- orthorhombic In$_2$S$_4$Sc in Imma, neutral $\mathrm{V_{In}}$ (4-fold site), 28-atom cell: DFT-HSE06 density of states within about 0.4 eV of the Fermi level 0.158 states/eV per atom
- monoclinic Ge$_2$MoSi$_6$W$_3$ in C2/m: optB88-vdW density of states within about 0.4 eV of the Fermi level 0.153 states/eV per atom
- triclinic FeGa$_2$La$_8$ in P$\bar{1}$: DFT-r2SCAN density of states within about 0.4 eV of the Fermi level 0.907 states/eV per atom
- orthorhombic Ag$_5$Pd$_7$ in Pmm2, $\mathrm{Li_{Pd}}$ (site 1 of 5), 1 in 21: DFT-HSE06 density of states within about 0.4 eV of the Fermi level 0.425 states/eV per atom
- Au16Al7Ge in P4/mmm, far pair: r²SCAN+D3(BJ) density of states within about 0.4 eV of the Fermi level 0.233 states/eV per atom, interaction energy of the pair (negative for attraction) 0.026 eV
- triclinic HfNTi$_4$ in P$\bar{1}$, neutral $\mathrm{V_{Ti}}$ (13-fold site), 36-atom cell: DFT-PBEsol density of states within about 0.4 eV of the Fermi level 0.989 states/eV per atom
- orthorhombic NiPS in Pca2$_1$, neutral $\mathrm{V_{S}}$, 24-atom cell: DFT-HSE06 density of states within about 0.4 eV of the Fermi level 0.416 states/eV per atom
- cubic AlCaF$_6$ in Fm$\bar{3}$m: DFT-PBEsol density of states within about 0.4 eV of the Fermi level 1.058 states/eV per atom